crystal, system, functional, remark, result
"Ru(0001), with a quarter layer of O in hcp hollows (2×2)", "surface Ru atom (bonded to 9 Ru, and to O of the adsorbate; 1.2 Å below the adsorbate-free surface's top heavy atom) beside the adsorbed product of the step MoO2Cl2 → MoO2Cl* + Cl*, coverage 0.99 per nm²", RPBE ΔSCF on r2SCAN+rVV10 geometries, "its lab check passed, but had no case like this; the product may have lower forms", "core-level Ru 3d5/2 binding energy (from the Fermi level, calibrated to one measured line) 279.95 eV; core-level Ru 3d5/2 binding-energy shift (relative to the substrate's own line) -0.05 eV"
clean RuAl(110), "surface Ru atom (bonded to 6 Al and 4 Ru, and to C and O of the adsorbate; 0.1 Å above the adsorbate-free surface's top heavy atom; one of 2 alike) beside intact adsorbed Co(CO)3(NO), areal coverage of 1.00 per square nanometer", RPBE ΔSCF on r2SCAN+rVV10 geometries, "its lab check passed, but had no case like this; its calibration, in a metal, may not carry over; at best metastable, as a reacted form is lower", "core-level Ru 3d5/2 binding energy (from the Fermi level, calibrated to one measured line) 278.88 eV"